{"formula": "inverse spinel CuFe2O4", "sg": "Imma", "xc": "r²SCAN+U", "magnetisation [T]": 0.16, "experiment": "CuFe2O4 (tetragonal spinel, I41/amd): saturation magnetisation 0.17 T (298 K, slow cooled)"}
{"formula": "Fe2ZnC", "sg": "R-3m", "xc": "r²SCAN + SOC", "orbital moments (spins along c, Fe) [μB]": 0.018, "orbital moments (spins along a, Fe) [μB]": 0.031}
{"formula": "amorphous As10Te78Se12", "xc": "DFT (r2SCAN)", "static dielectric constant": 29.674}
{"formula": "Zn2Cr3O8", "sg": "P6_3mc", "xc": "r²SCAN + SOC", "magnetic anisotropy constant [MJ/m³]": -0.031, "magnetic anisotropy energy [meV per magnetic atom]": -0.0087}